{"compound": "Hf2CrSi2", "space_group": "#127", "system": "(100) face, 12.8 Å thick film", "method": "DFT (r2SCAN)", "density of states within about 0.2 eV of the Fermi level [states/eV per atom]": 0.610, "spin polarisation near the Fermi level [%]": -19.96, "largest spin moment on one atom [μB]": 3.158}
{"compound": "cubic yttrium oxide", "space_group": "#206", "system": "Au-on-Y substitution (site 1 of 2), on 1 of 16 sublattice sites", "experiment": "undoped Y2O3 (Ia-3): band gap 5.5 eV", "method": "DSH", "remark": "doubtful", "theoretical widest gap near the Fermi level [eV]": 4.151}
{"compound": "Ba2LaRuO6", "space_group": "#2", "system": "neutral La-on-Ba antisite defect, periodic cell with 30 atoms", "method": "DFT (PBEsol)", "remark": "not the ground state", "net spin moment of the cell [μB]": 8, "largest spin moment on one atom [μB]": 1.524}
{"compound": "CaZn4Al2", "space_group": "#139", "method": "optB88-vdW", "density of states within about 0.2 eV of the Fermi level [states/eV per atom]": 0.416}
{"compound": "Sc3Pd2", "space_group": "P4/mmm", "method": "DFT (r2SCAN)", "lattice constant a [Å]": 3.291, "lattice constant c [Å]": 17.88, "density [g/cm³]": 5.962, "mean distance to the nearest neighbour [Å]": 2.892, "shortest distance between two atoms [Å]": 2.846}
{"compound": "KNaLi4Ag2I8", "space_group": "#8", "method": "DFT (PBEsol)", "formation energy [eV/atom]": -1.12}
{"compound": "Ra2TlTaO6", "space_group": "#225", "system": "(110) face, 9.0 Å thick film", "method": "DFT (r2SCAN)", "electron affinity [eV]": 5.07}
{"compound": "CaRh6As4", "space_group": "#187", "system": "P-on-As substitution (9-fold site), on 1 of 12 sublattice sites", "method": "DFT (r2SCAN)", "density of states within about 0.4 eV of the Fermi level [states/eV per atom]": 0.447}
{"compound": "Li3Ba2NbN4", "space_group": "C2/c", "system": "(001) surface, 19.1 Å film", "method": "hybrid DFT (HSE06)", "theoretical smallest direct gap [eV]": 2.383}
{"compound": "BaSr2FeO5", "space_group": "#71", "system": "(010) face, 5.8 Å thick film", "method": "hybrid DFT (HSE06)", "ionization energy [eV]": 5.71}
{"compound": "NbMo3Se6Te2", "space_group": "#156", "system": "neutral Mo vacancy (site 2 of 3), 36-atom host supercell, chemical potentials taken from the elemental phases", "method": "DFT (LDA)", "remark": "doubtful: it includes the strain energy of another functional's geometry", "formation energy [eV]": 4.05}
{"compound": "Ba2Mg4InGa3", "space_group": "#115", "system": "Zn-on-Mg substitution (site 2 of 3), on 1 of 16 sublattice sites", "method": "DFT (PBEsol)", "substitution energy [eV]": 0.05}
{"compound": "Y2Pt6Al", "space_group": "#12", "system": "(001) face, 12.0 Å thick film", "method": "DFT (PBEsol)", "density of states within about 0.2 eV of the Fermi level [states/eV per atom]": 0.457}
{"compound": "YAg2Al2", "space_group": "#129", "method": "DFT (PBEsol)", "formation energy [eV/atom]": -0.37}
{"compound": "TlAu3O6", "space_group": "#12", "system": "sheet, 2-layer", "method": "HISS", "ionization energy [eV]": 8.18}
{"compound": "CaTi2O4", "space_group": "#63", "system": "Ta-on-Ti substitution, on 1 of 12 sublattice sites", "method": "DFT (PBEsol)", "density of states within about 0.4 eV of the Fermi level [states/eV per atom]": 0.409}
{"compound": "SrGaAlSe4", "space_group": "#125", "system": "(100) face, 3.8 Å thick film", "method": "HISS", "theoretical band gap [eV]": 3.72}
{"compound": "TaRh4Al5", "space_group": "#123", "method": "DFT (PBEsol)", "density of states within about 0.4 eV of the Fermi level [states/eV per atom]": 0.327}
{"compound": "CsK2Au3Sb2", "space_group": "#166", "system": "Na-on-Cs substitution, on 1 of 4 sublattice sites", "method": "DD-r2SCANH", "theoretical widest gap near the Fermi level [eV]": 1.667, "theoretical gap between filled and empty levels [eV]": 1.667}
{"compound": "MgZr3N4", "space_group": "#139", "system": "(100) face, 11.3 Å thick film", "method": "HISS", "remark": "doubtful: it includes the strain energy of another functional's geometry", "surface energy [J/m2]": 1.59}
{"compound": "Ca2Al2O5 (dicalcium aluminate)", "space_group": "#69", "method": "hybrid DFT (HSE06)", "theoretical widest gap near the Fermi level [eV]": 5.187, "theoretical gap between filled and empty levels [eV]": 5.187}
{"compound": "AgCu4Al3", "space_group": "#51", "system": "neutral Ag-on-Al antisite defect (site 1 of 3), periodic cell with 32 atoms", "method": "DFT (r2SCAN)", "mean outward shift of the defect site's first shell of neighbours [Å]": 0.039, "largest shift of a host atom [Å]": 0.088}
{"compound": "Zr4BN2", "space_group": "#63", "method": "MGGAC", "density of states within about 0.4 eV of the Fermi level [states/eV per atom]": 0.376}
{"compound": "LaPtGe3", "space_group": "#10", "system": "(110) face, 12.0 Å thick film", "method": "rev-vdW-DF2", "work function [eV]": 3.78}
{"compound": "LaYCu2S2Te2", "space_group": "#7", "method": "r2SCAN+SOC", "volume [Å³/atom]": 22.8}
{"compound": "Rh4Pt5Zn", "space_group": "#123", "system": "(101) face, 8.1 Å thick film", "method": "BEEF-vdW", "density of states within about 0.2 eV of the Fermi level [states/eV per atom]": 1.589}
{"compound": "Sc2S3 (scandium(III) sulfide)", "space_group": "#70", "system": "La-on-Sc substitution (site 2 of 2), 6.25% La-doped", "experiment": "undoped Sc2S3 (Fddd): band gap 2.78 eV", "method": "hybrid DFT (HSE06)", "theoretical widest gap near the Fermi level [eV]": 2.083, "theoretical gap between filled and empty levels [eV]": 2.083}
{"compound": "B6P2AsSb3", "space_group": "#156", "system": "neutral P-on-As antisite defect, 48-atom host supercell, chemical potentials taken from the elemental phases", "method": "DFT (LDA)", "remark": "doubtful: it includes the strain energy of another functional's geometry", "formation energy [eV]": -0.47}
{"compound": "Zr4O", "space_group": "#221", "system": "S-on-O substitution, on 1 of 7 sublattice sites", "method": "DFT (r2SCAN)", "lattice constant a [Å]": 4.595, "mean distance from the doped site to its 6 nearest neighbours [Å]": 2.470, "change in volume per atom [%]": 3.046}
{"compound": "tetragonal triuranium silicide", "system": "(101) face, 4.8 Å thick film", "method": "hybrid DFT (HSE06)", "work function [eV]": 3.58}
{"compound": "Cd2HgZnTe4", "space_group": "#111", "method": "M06", "theoretical widest gap near the Fermi level [eV]": 1.566, "theoretical gap between filled and empty levels [eV]": 1.566}
{"compound": "SnPo", "space_group": "#216", "system": "(110) face, 12.7 Å thick film", "method": "DFT (LDA)", "remark": "doubtful: the gap is so narrow that the bands may be crossed or inverted", "theoretical smallest direct gap [eV]": 0.665}